## a-SiO$_2$ (4.1 OH/nm²), diethyl sulfide adsorbed, slab cell with a surface area of 1.45 nm²
r2SCAN+rVV10 results
remark: one patch of a glass that a learned potential made; the slab has a lower form
Δμ$_z$ of the cell on adsorption, with z along the outward normal and positive meaning positive end outward: 0.08 e Å
ZPE correction to the adsorption energy: 0.03 eV
harmonic entropy change of adsorption, ΔS$_{ads}$(250 °C, 1 bar): -150 J/(mol K)